| Formula | Space group | System | Method | Remark | Result |
|---|---|---|---|---|---|
| carbon (C) | Fd-3m | complex formed by Be at a substitutional site and a monovacancy, charge -3, spin 1/2, about Cs symmetry, nucleus: C with 3 C at 1.51 to 1.53 Å and 1 Be at 1.78 Å, 2.96 Å from the atom with the most spin, mean of 2 alike | HSE06 | - | A_iso(¹³C) 41.8 MHz; ¹³C anisotropic hyperfine parameter b (A∥ = a + 2b) 7.11 MHz; Voronoi spin population of the atom 0.060 electrons; s contribution to the site's PAW-sphere spin magnetisation 0.007 electrons; net p-electron spin within the atom's projector augmented-wave sphere 0.038 electrons |
| γ-InSe (R3m) doped with Cd on 2% of the In sites (3.4×10²⁰ cm⁻³) | - | no SOC, bulk layered, periodic neutral dopants at the undoped r2SCAN+rVV10 lattice constants, 3m site beside 3 Se and 1 In, upper half of the layer in z | LAK on r2SCAN+rVV10 geometries | not checked against measurements; another form is close in energy, and other methods may prefer it | Fermi level position below the valence band maximum 0.222 eV; distance of the Fermi level below the bottom of the conduction band 1.360 eV |